the gas-phase reaction Al(NEtMe)3 + NH3 → Al(NH2)(NEtMe)2 + HNEtMe was studied in CCSD(T)//PBE0-D3(BJ) (remark: not checked against measurements), where its reaction enthalpy at 298 K equals -4.4 kJ/mol.